{"compound": "non-crystalline indium-gallium-zinc-oxygen (14.3 at.% In, 14.3 at.% Ga, 14.3 at.% Zn and 57.1 at.% O)", "system": "Si on the O site (Si(O)), mean value for the sites sampled", "method": "hybrid DFT (HSE06)", "remark": "this method missed its lab check; a learned potential made the glass; only 1 of 6 sites gave a value", "vertical CTL (0 → +1) vs. VBM [eV]": 1.58, "vertical transition level (0 → +1), depth below the conduction band minimum [eV]": 1.12}